Task: estimate the r²SCAN result for the (110) surface of Co2CrGe in Fm-3m (remark: on (110), N next to Co and Cr, H to Co).
Answer: DFT-r2SCAN reaction barrier for NH<sub>3</sub> dissociation from the adsorbed molecular precursor 0.84 eV and E<sub>TS</sub> for NH<sub>3</sub> dissociation in r2SCAN -0.25 eV

Q: What does RPBE give for a (001)-oriented C<sub>2</sub>Hf<sub>2</sub>N<sub>2</sub>ScZr surface in Pmma (slab: large)?
A: The hydrogen adsorption energy calculated with the RPBE functional is 0.56 eV.

Q: What does r²SCAN+rVV10 give for the (001) surface of Ta2ReAu2 in I4/mmm?
A: The surface energy is 2.23 J/m2.

Q: What does r²SCAN give for COSc<sub>2</sub> in R-3m?
A: The formation enthalpy is -2.11 eV per atom.